Simulation summary

Al$_2$FeTeO$_8$ (Cmmm) by r2SCAN+U -> rms displacement u$_{rms}$ of Fe along [100] at T = 298 K 0.048 Å, rms displacement u$_{rms}$ of Fe along [010] at T = 298 K 0.049 Å, u$_{rms}$,∥c(Fe, 298 K) 0.042 Å, rms displacement u$_{rms}$ of Al along [100] at T = 298 K 0.055 Å, rms displacement u$_{rms}$ of Al along [010] at T = 298 K 0.063 Å, u$_{rms}$,∥c(Al, 298 K) 0.051 Å